Calculated properties

crystal, symmetry, method, remark, result
AuCdIn8, "C222, No. 21", LDA, -, "near-Fermi-level density of states (DOS, window half-width ≈ 0.2 eV) 0.446 states/eV per atom"
ZrCl4, P2/c, PBE, doubtful, electron band mass 3.85 m₀